Crystal & Space group & Functional & Remark & E_form [eV/atom] \\
\hline
Rh5Cu2 & Immm & DFT (PBEsol) & - & 0.06 \\
Cs2SrS2O8 & R-3m & DFT (PBEsol) & - & -2.11 \\
TiVIr6 & P-6m2 & OFR2 & - & -0.61 \\
C2As4O4Se3 & C2/c & r2SCAN+D4 & - & -0.18 \\
Pb2Cd3SeTe4 & Immm & SevenNet-0 (machine-learned potential) & - & -0.39 \\
Pb7S3SeTe3 & R3m & hybrid DFT (HSE06) & doubtful: it includes the strain energy of another functional's geometry & -0.50 \\
SrAu4Sb4 & I4/m & DFT (PBEsol) & doubtful: the cell's symmetry or starting geometry may have kept it from a lower structure & -0.24 \\
Ga2B2N3As & R3m & DFT (PBEsol) & - & -0.34 \\
Ta2ZnBr6 & C2/m & vdW-DF-cx & doubtful: it includes the strain energy of another functional's geometry & -1.00 \\
Ti5ZnGa2 & I4/mmm & hybrid DFT (HSE06) & doubtful: it includes the strain energy of another functional's geometry & -0.28 \\
Sr3In3Ge2TaO14 & P321 & SevenNet-0+D3(BJ) (machine-learned potential) & - & -2.34 \\
Cs2AgSiBr5Cl & I4mm & DFT (PBEsol) & - & -1.20 \\